Simulation summary

formula & symmetry & case & theory & out-of-plane strain ε$_{⊥}$ for the (0001) orientation [%] \\
\hline
hexagonal Hf$_{3}$Al$_{3}$C$_{5}$ & P6$_{3}$/mmc & +1% (0001) biaxial strain & r²SCAN & -0.473 \\
Ag3In & P-3m1 & -1.2% biaxial strain in the (0001) plane & r²SCAN & 0.996 \\
trigonal Sn$_{6}$S & P$\bar{3}$1c & -1% (0001) biaxial strain & rev-vdW-DF2 & 0.791 \\
α-quartz SiO2 & P3221 & -1% biaxial strain in the (0001) plane & PBEsol & 0.203 \\
trigonal SnReS$_{2}$Se$_{2}$ & P3m1 & +0.5% (0001) biaxial strain & PBE+D3(BJ) & -0.286 \\
rhombohedral Ge$_{3}$Si$_{5}$C$_{5}$Sn$_{3}$ & R3m & +4.5% (0001) biaxial strain & PBE & -1.397 \\
AlBNP & P-6m2 & -2.4% biaxial strain in the (0001) plane & PBE+D3(BJ) & 0.535 \\
trigonal Au$_{7}$In$_{3}$Sn$_{2}$Bi$_{3}$ & P3m1 & -1% (0001) biaxial strain & PBE & 1.930 \\
LaNi2Zn & P63/mmc & +1.2% biaxial strain in the (0001) plane & PBEsol & -1.196 \\
N-phase NaNbO$_{3}$ & - & +0.8% (0001) biaxial strain & PBEsol & -0.535 \\
rhombohedral BaTiO$_{3}$ & - & +1.5% (0001) biaxial strain & PBE & -0.320 \\
α-Si3N4 & P31c & -1.6% biaxial strain in the (0001) plane & PBEsol & 0.978 \\
trigonal GeSi$_{3}$O$_{8}$ & P3 & +1.2% (0001) biaxial strain & PBEsol & -0.284 \\
In2SbBi & R3m & +1.6% biaxial strain in the (0001) plane & PBEsol & -1.113 \\
hexagonal ZrCo$_{6}$Ge$_{6}$ & P6/mmm & +3% (0001) biaxial strain & PBE & -1.571 \\
1T-FeCl$_{2}$ & P$\bar{3}$m1 & -2% (0001) biaxial strain & rev-vdW-DF2 & 1.452 \\
4H-SiC & P63mc & +2.4% biaxial strain in the (0001) plane & PBE & -0.434 \\
alpha-Ta$_{2}$C & - & +2% (0001) biaxial strain & PBEsol & -1.085 \\
wurtzite CdS & P6$_{3}$mc & +1.2% (0001) biaxial strain & PBEsol & -1.156 \\
rhombohedral MgGeN$_{2}$ & R3m & +0.75% (0001) biaxial strain & PBEsol & -0.293 \\
hexagonal TaNbC$_{2}$ & P$\bar{6}$ & -2.4% (0001) biaxial strain & PBEsol & 1.751 \\
trigonal Cd$_{3}$Hg$_{3}$S$_{5}$Se & P3m1 & -3% (0001) biaxial strain & r²SCAN & 2.832 \\
InGaPSb & P3m1 & +1% biaxial strain in the (0001) plane & PBEsol & -0.441 \\
rhombohedral In$_{2}$Ga$_{5}$P$_{7}$ & R3m & +1.5% (0001) biaxial strain & PBE & -0.657 \\
hexagonal GeSb$_{4}$Te$_{7}$ & P$\bar{3}$m1 & -1% (0001) biaxial strain & rev-vdW-DF2 & 1.096 \\
MgZnO2 & P3m1 & +1.6% biaxial strain in the (0001) plane & PBE & -1.739 \\
Sn4CuAu3 & P-3m1 & -1% biaxial strain in the (0001) plane & PBE & 0.682 \\
rhombohedral Fe$_{2}$O$_{3}$ & R$\bar{3}$c & -3% (0001) biaxial strain & PBEsol & 3.719 \\
hexagonal Co$_{2}$Al$_{5}$ & P6$_{3}$/mmc & +2.4% (0001) biaxial strain & PBEsol & -1.121 \\
trigonal Ge$_{2}$SbGaTe$_{5}$ & P3m1 & +1.5% (0001) biaxial strain & rev-vdW-DF2 & -1.878 \\
SrPbF4 & R-3m & -1% biaxial strain in the (0001) plane & PBE & 1.035 \\
rhombohedral Cd$_{2}$SnGeO$_{6}$ & R3 & +1% (0001) biaxial strain & PBE & -0.996 \\